Simulation summary

We ran r²SCAN+rVV10 and r²SCAN on BaAg2GeSe3S (space group P1) (remark: signs depend on the cell's orientation) and found that its piezoelectric charge coefficient d31 is 3.0 pC/N, its piezoelectric charge coefficient d32 is -3.4 pC/N, its piezoelectric charge coefficient d33 is -1.1 pC/N, its piezoelectric charge coefficient d34 is -0.7 pC/N, its piezoelectric charge coefficient d35 is 3.4 pC/N and its piezoelectric charge coefficient d36 is 1.5 pC/N.

We ran r²SCAN on LiSrB$_3$S$_6$ (space group Cc) (remark: signs depend on the cell's orientation) and found that its piezoelectric charge coefficient d11 is 3.5 pC/N, its piezoelectric charge coefficient d12 is -5.5 pC/N, its piezoelectric charge coefficient d13 is 0.9 pC/N, its piezoelectric charge coefficient d15 is -2.9 pC/N, its piezoelectric charge coefficient d24 is 5.7 pC/N and its piezoelectric charge coefficient d26 is -8.6 pC/N.

We ran r²SCAN+U and HSE06 on ZnCrSF5 (space group P1) (remark: signs depend on the cell's orientation) and found that its piezoelectric charge coefficient d31 is -3.4 pC/N, its piezoelectric charge coefficient d32 is -0.5 pC/N, its piezoelectric charge coefficient d33 is -5.2 pC/N, its piezoelectric charge coefficient d34 is 0.8 pC/N, its piezoelectric charge coefficient d35 is 12.2 pC/N and its piezoelectric charge coefficient d36 is -0.7 pC/N.

When AgInTeSe (space group I212121) is calculated with r²SCAN+rVV10 and r²SCAN (remark: signs depend on the cell's orientation), the piezoelectric charge coefficient d14 is 10.6 pC/N, the piezoelectric charge coefficient d25 is 11.8 pC/N and the piezoelectric charge coefficient d36 is 5.5 pC/N.

When vanadium dioxyfluoride (VO$_2$F) (space group Cc) is calculated with r²SCAN (remark: signs depend on the cell's orientation), the piezoelectric charge coefficient d11 is 39.3 pC/N, the piezoelectric charge coefficient d12 is -15.3 pC/N, the piezoelectric charge coefficient d13 is -11.4 pC/N, the piezoelectric charge coefficient d15 is 59.5 pC/N, the piezoelectric charge coefficient d24 is 14.0 pC/N and the piezoelectric charge coefficient d26 is 4.8 pC/N.

When BaAs (space group P$\bar{6}$2m) is calculated with r²SCAN+rVV10 and r²SCAN (remark: signs depend on the cell's orientation), the piezoelectric charge coefficient d11 is -2.6 pC/N.

We ran r²SCAN+U and HSE06 on SrLaMnSnO$_6$ (space group P1) (remark: signs depend on the cell's orientation) and found that its piezoelectric charge coefficient d21 is 0.3 pC/N, its piezoelectric charge coefficient d22 is -0.2 pC/N, its piezoelectric charge coefficient d23 is -0.7 pC/N, its piezoelectric charge coefficient d24 is 0.1 pC/N, its piezoelectric charge coefficient d25 is -0.7 pC/N and its piezoelectric charge coefficient d26 is 1.5 pC/N.

We ran r²SCAN on La$_2$CuSbS$_5$ (space group Ima2) (remark: signs depend on the cell's orientation) and found that its piezoelectric charge coefficient d15 is 27.0 pC/N, its piezoelectric charge coefficient d24 is 24.3 pC/N, its piezoelectric charge coefficient d31 is -8.4 pC/N, its piezoelectric charge coefficient d32 is 2.3 pC/N and its piezoelectric charge coefficient d33 is 21.4 pC/N.

When Pb5ZrTi4O15 (space group Cmm2) is calculated with r²SCAN (remark: signs depend on the cell's orientation), the piezoelectric charge coefficient d15 is 75.7 pC/N, the piezoelectric charge coefficient d24 is 72.3 pC/N, the piezoelectric charge coefficient d31 is -18.7 pC/N, the piezoelectric charge coefficient d32 is -18.5 pC/N and the piezoelectric charge coefficient d33 is 100 pC/N.

When Ga$_2$Te$_2$Se (space group Cc) is calculated with r²SCAN+rVV10 and r²SCAN (remark: signs depend on the cell's orientation), the piezoelectric charge coefficient d11 is 3.3 pC/N, the piezoelectric charge coefficient d12 is 4.0 pC/N, the piezoelectric charge coefficient d13 is -2.9 pC/N, the piezoelectric charge coefficient d15 is 3.3 pC/N, the piezoelectric charge coefficient d24 is 6.4 pC/N and the piezoelectric charge coefficient d26 is -3.1 pC/N.

We ran r²SCAN+rVV10 and r²SCAN on Cu2Al2Te3Se (space group C2) (remark: signs depend on the cell's orientation) and found that its piezoelectric charge coefficient d14 is -0.5 pC/N, its piezoelectric charge coefficient d16 is 0.4 pC/N, its piezoelectric charge coefficient d21 is -0.1 pC/N, its piezoelectric charge coefficient d22 is 0.2 pC/N, its piezoelectric charge coefficient d23 is 0.0 pC/N and its piezoelectric charge coefficient d25 is -0.7 pC/N.

We ran r²SCAN+U and HSE06 on NiMnTi2O6 (space group R3) (remark: signs depend on the cell's orientation) and found that its piezoelectric charge coefficient d11 is -1.5 pC/N, its piezoelectric charge coefficient d14 is 0.6 pC/N, its piezoelectric charge coefficient d15 is -1.9 pC/N, its piezoelectric charge coefficient d22 is 0.0 pC/N, its piezoelectric charge coefficient d31 is -0.6 pC/N and its piezoelectric charge coefficient d33 is 1.7 pC/N.